crystal	case	functional	remark	E<sub>ads</sub> for reactive adsorption from the gas phase (negative if exothermic) [eV]
SiMe3Cl adsorbed on GaN(10-10), with one OH on each top Ga and one H on each top N	coverage 1.01 per nm², reacted: split into SiC3H10O (with OH from the surface, unbound) and Cl (on Ga), 1 Si-Cl bond opened	rev-vdW-DF2//r2SCAN+rVV10	not checked against measurements; other products may be lower	-1.14
InMe3 adsorbed on bare tetragonal SrTiO3(001), TiO2-ended	coverage 0.83 per nm², reacted: split into InCH3 (on O) and 2 × CH3 (on Ti), 2 In-C bonds opened	ωB97M-V//r2SCAN+rVV10	not checked against measurements; the real surface's reconstruction is left out	-2.09
SiH(NMe2)3 adsorbed on bare β-Si3N4(0001)	coverage 0.67 per nm², reacted: split into SiC6H18N3 (on N and Si) and H (on N), 1 C-H bond opened	RPBE-D3//r2SCAN+rVV10	not checked against measurements; the surface is metastable, as it has a lower form; other products may be lower	-5.52
SiH<sub>2</sub>I<sub>2</sub> over fluorinated rutile TiO<sub>2</sub>(110) bearing F at 5.2 nm⁻² in terminal and 5.2 nm⁻² in bridging sites	coverage 0.87 per nm², reacted: split into SiHF2I (with F2 from the surface, unbound) and HI (unbound), 1 Si-H and 1 I-Si bonds opened and 1 I-H bond formed	RPBE-D3//r2SCAN+rVV10	not checked against measurements; electrons probably enter the slab's conduction band, so it's sensitive to the cell and method; depends on the slab's thickness; the surface is metastable, as it has a lower form; other products may be lower	-1.94